First-principles data

Sc$_2$RhGa (#123) / DFT-r2SCAN / formation energy per atom -0.85 eV atom⁻¹
Ba2Pt4Zn3In (P-4m2) / DFT-r2SCAN / wavelength of the dip in reflectivity 470 nm / reflectivity at the dip wavelength 42 %